Simulation summary

Crystal  Symmetry  Case  Method  Remark  Result
Bi1 Ca1 Cd1  I4/mmm, no. 139  -  DFT-PBEsol  -  K$_0$ 43 GPa
Si7 Sn1  I$\bar{4}$2m, no. 121  -  DFT-HSE06  -  calculated smallest valence-to-conduction band gap at the same k-point 1.188 eV
spinel CdIn2O4  Fd-3m  -2% biaxial strain in the (110) plane  DFT-r2SCAN  without LO-TO splitting  highest optical phonon frequency at Γ 619 cm-1
TiCuAl4  Cmmm  -  DFT-r2SCAN  -  cell parameter a 5.849 angstrom; b-axis length 8.879 angstrom; lattice constant c 4.164 angstrom; volumetric mass density 3.369 g/cm^3; avg. NN distance r$_{NN}$ 2.562 angstrom